DFT results

crystal; case; method; remark; average ICOHP of the Cl-Al bonds for added Cl coordinated to 1 Al [eV]; ICOBI bond index of the Cl–Al bonds, averaged over added Cl with Al coordination number 1
OH-covered am-Al2O3 in a rearranged geometry, with 1.8 × 10¹⁴ OH/cm² replaced by Cl; 1.11 nm² cell; r2SCAN+rVV10; "a rebuilt layer, which a real surface needn't reach; from a provisional projection; one patch of a glass that a learned potential made"; -6.97; 0.79
initially bare Al(110), after adsorbing 13.3 Cl per nm²; 0.90 nm² cell; r2SCAN+rVV10; "a rebuilt layer, which a real surface needn't reach; from a provisional projection"; -7.29; 0.92
AlN(10-10), with one OH on each top Al and one H on each top N, after replacing 1.1 OH per nm² by Cl; 0.93 nm² cell; r2SCAN+rVV10; "from a provisional projection; the starting surface has a lower form"; -6.95; 0.79